Computed values

bare Cu(111), reaction [C4H9O3P]H* + Hf(OtBu)4 → [C4H9O3P]Hf(OtBu)3* + tBuOH (Hf(OtBu)4 = tetrakis(tert-butoxo)hafnium) at a full inhibitor layer of butylphosphonic acid (bound by BuPO3H2 → PC4H10O3* + ½ H2; 5.4 per nm²), less one molecule per cell,, 1.48 nm² cell, gas at 10 Pa by transition-state theory on r2SCAN+rVV10 (remark: not checked against measurements; a chelated product may be lower; a product has no bond to the surface, and might desorb; the reference layer relaxed to a lower form; the separated products may be too high; with estimated vibrations) -> log10 of the frequency factor for desorption of the gaseous product in s⁻¹ at 250 °C 17.2, lg(k_des/s⁻¹) for gaseous product desorption, T = 250 °C 11.4